Computed values

Task: estimate the transition-state theory on optB88-vdW//r²SCAN+rVV10 (no better than guessing on published processes) result for the initial uptake of MoCl5 after the inhibitor 1,3-dimethylimidazol-2-ylidene (100 Pa; a layer with a one-molecule gap in each cell wherever it stays) on bare TiN(100) surface versus an amorphous SiO2 surface with 4.1 OH per nm² (10 Pa precursor partial pressure) (remark: r2SCAN+rVV10 missed its lab check on sticking probabilities; first steps on ideal surfaces, not a film's selectivity; one patch of a glass that a learned potential made; the slab has a lower form; this approach missed its lab check on selectivity; uptake on SiO2 may be too low; uptake on TiN(100) may be too high).
Answer: log₁₀ of the uptake selectivity ratio, TiN(100) over SiO2, at 250 °C 0.0, log₁₀ of the uptake selectivity ratio, TiN(100) over SiO2, at 400 °C 0.4 and log₁₀ of the uptake selectivity ratio, TiN(100) over SiO2, at 550 °C 1.0